DFT results

r2SCAN+rVV10 predicts that the reaction [C5H9O2]* + Ru(tmm)(CO)3 → [C5H9O2]Ru(tmm)(CO)2* + CO (Ru(tmm)(CO)3 = tricarbonyl(trimethylenemethane)ruthenium) at a full inhibitor layer of pivalic acid (bound by tBuCOOH + OH* → C5H9O2* + H2O; 2.8 per nm²), less one molecule per cell, on amorphous SiO2 with 4.1 OH per nm² (1.45 nm² cell) (remark: an unconfirmed saddle; one patch of a glass that a learned potential made; the slab has a lower form) has an interatomic distance between the reacting ruthenium and oxygen atoms at the transition state of 2.80 angstrom and an interatomic distance between the reacting ruthenium and carbon atoms at the transition state of 2.92 angstrom.
r2SCAN+rVV10 predicts that the reaction RuO4 → RuO3* + O* at a full inhibitor layer of benzenethiol (bound by PhSH → C6H5* + S* + ½ H2; 1.9 per nm²) on clean Ru(0001) (1.57 nm² supercell) has a reacting Ru-O distance at the transition state (shorter of two) of 2.02 angstrom, a TS Ru···O distance, longer reacting contact of 2.44 angstrom and a saddle-point distance d_TS between the reacting Ru atoms of 2.70 angstrom.